Simulation summary

Calculations on tetragonal Zn4FeSc2Ge2 [I4/mmm] (ferromagnetic (001) planes stacked antiferromagnetically) with DFT (r2SCAN) yield a volume of 17 Å³ per atom.
With r2SCAN+rVV10, we obtain for trigonal ZrSeTe [P3m1] (biaxially strained by -2.4% in the (0001) plane) a strain normal to the (0001) plane of 1.218 %.
Calculations on triclinic C8H8OS2 [P-1] with rVV10 (remark: doubtful) yield a hole mass (harmonic mean over directions) of 5.816 m_e.
Calculations on Ge2Al2S5 [P-3m1] (on the lattice of Ge2Ga2S5) with hybrid DFT (HSE06) yield a computed band gap of 0.1 eV.